First-principles data

α-cristobalite SiO2(101) with 4.9 single silanols per nm², etch step (*NH)(*O)2SiF + H2O(g) → (*NH)(*O)SiF(OH) + *OH (H2O breaking the Si-O back bond; NH in place of one of the site's O neighbours), 1.63 nm² cell by r²SCAN+rVV10 → Si-O distance at the transition state (a bond that the reaction forms) 1.76 Å, O-H distance at the transition state (a bond that the reaction forms) 1.33 Å, O-H distance at the transition state (a bond that the reaction breaks) 1.12 Å, Si-O distance at the transition state (a bond that the reaction breaks) 2.09 Å, lower bound on the transition state's imaginary frequency 715 cm-1